Calculated properties

Within DFT-r2SCAN, an O vacancy (charge +2) in amorphous InGaZnO4 (remark: not checked against measurements; a learned potential made the glass; with the core hole its sign may differ; some sites include a lasting rearrangement of the glass) is found to have a scatter (1σ) of the initial-state O 1s binding-energy shift (among 71 sites, each averaged over the O within 4 Å of the defect, relative to the same atoms without it) of 0.14 eV. Within DFT-HSE06, Y substituting for Al paired with Ge substituting for Al in alpha-alumina (charge 0, spin 1/2, about C3 symmetry, nucleus: O with 4 Al at 1.86 to 2.00 Å, 4.73 Å from the atom with the most spin, mean of 3 alike) (remark: this charge is never the stable one) is found to have a principal ¹⁷O hyperfine value (smallest in size) of -3.48 MHz, a principal ¹⁷O hyperfine value (middle in size) of -3.48 MHz, a principal ¹⁷O hyperfine value (largest in size) of -5.24 MHz and a core-polarization part of the isotropic ¹⁷O hyperfine coupling of 0.35 MHz. Within G0W0@ωB97X-D3(BJ)//ωB97X-D3(BJ), gaseous CHF2CF2 (name: 1,1,2,2-tetrafluoroethyl radical) (remark: not checked against measurements) is found to have a binding energy of occupied level 7 (counted from the highest, with levels of like energy grouped) of 17.5 eV, a binding energy of occupied level 8 (counted from the highest, with levels of like energy grouped) of 18.2 eV, a binding energy of occupied level 9 (counted from the highest, with levels of like energy grouped) of 18.9 eV, a binding energy of occupied level 10 (counted from the highest, with levels of like energy grouped) of 19.5 eV, a binding energy of occupied level 11 (counted from the highest, with levels of like energy grouped) of 20.2 eV and a binding energy of occupied level 12 (counted from the highest, with levels of like energy grouped) of 20.6 eV. Within ωB97M-V//r2SCAN+rVV10 with a CCSD(T) cluster correction, the etch step (*O)SiF3 + Cl2(g) → *OCl + SiClF3(g) (Cl2 breaking the last Si-O back bond; once the site has reacted with 2 HF) on a-SiO2 surface, F surface density 4.1 nm⁻² (at a site where one Si atom starts bonded to F at 1.56, F at 1.57, F at 1.57, O at 1.60 Å, 1.45 nm² cell) (remark: not checked against measurements; a better way to the gas may need less; one patch of a glass that a learned potential made; one site of one small amorphous model; the surface is metastable, as it has a lower form) is found to have a desorption energy of the gaseous product of 0.29 eV. Ge on Rh's site in RhAl in Pm-3m (rich limits set by the pure elements or spontaneous vacancies, ignoring other compounds) was studied in optB86b-vdW on r2SCAN geometries (remark: not checked against measurements), where its solution energy (Rh-rich, Ge from bulk Ge) equals 3.48 eV and its solution energy (Al-rich, Ge from bulk Ge) equals 1.75 eV. Within DFT-r2SCAN, the 13 O atoms (those within 4 Å of the defect) at an O vacancy (charge +2; the missing O was bonded to 1 Ga and 3 Zn; nearest metals Ga at 2.2 Å, Zn at 2.7 Å, Zn at 2.8 Å, Zn at 2.8 Å and Zn at 3.1 Å) in gallium zinc oxide (amorphous, 1 Ga per 1 Zn) (remark: not checked against measurements; a learned potential made the glass; includes a lasting rearrangement of the glass; without the cell's charged background, about 0.2 eV higher per unit of positive charge) is found to have a mean initial-state O 1s binding-energy shift (relative to the same atoms without the defect) of 0.20 eV. polar o-HfO2 co-doped on the cation sublattice with Y (6.25%) and Nb (6.25%) (clamped to the polar phase's (001) plane at +2% biaxial strain, in its own lowest orientation, one quasi-random Hf28Y2Nb2O64 cell) was studied in r2SCAN+rVV10 (remark: not checked against measurements), where its theoretical band gap (counting any defect levels) equals 3.57 eV. Within ωB97M-V/SMD//B3LYP-D4, the fourth transition state in the aqueous cleavage of the Ge-O bond of Ge(OH)F2-OSiH3 (a cluster model of SiGe's oxide) by HF2⁻ (3 further explicit waters, etchant at 1 mol/L, associative path; at this point: Ge-O breaks) is found to have a Ge-O Wiberg bond order (bond to the leaving group) of 0.05, an intrinsic atomic orbital charge on the central Ge of 1.88 e and an intrinsic atomic orbital charge on the leaving O of -0.88 e.